First-principles data

Calculations on the (001) surface of Ni8SnAs2 in P-1 (6.0 Å film) with MACE-MPA-0 (machine-learned potential) yield a surface energy γ of 1.51 J/m2.

With MACE-MPA-0 (machine-learned potential), we obtain for the (100) surface of InGaNSb in Pmn2_1 (11.5 Å film) a surface energy γ of 0.24 J/m2.

With PET-OMat-S (machine-learned potential), we obtain for the (11-20) surface of TlCdSbCl6 in P312 (3.4 Å film) a surface energy γ of 0.13 J/m2.

With MS-PBEl, we obtain for the (110) surface of RbBaHgBi in F-43m (5.9 Å film) (remark: doubtful: it includes the strain energy of another functional's geometry) a surface energy γ of 0.16 J/m2.

With r²SCAN, we obtain for the (100) surface of Zr2CoGe in P2_1/m (10.1 Å film) a surface energy γ of 1.45 J/m2.

Calculations on the (111) surface of Na2PdH6 in Fm-3m (8.3 Å film) with PET-OMat-S (machine-learned potential) yield a surface energy γ of 0.15 J/m2.

Calculations on the (010) surface of La6Ag5Al in Cmmm (8.0 Å film) with PET-MAD-S 1.6 (machine-learned potential) yield a surface energy γ of 0.79 J/m2.

Calculations on the (10-10) surface of Rh2Pt7 in P-31m (4.1 Å film) with HSE (remark: doubtful: it includes the strain energy of another functional's geometry) yield a surface energy γ of 2.13 J/m2.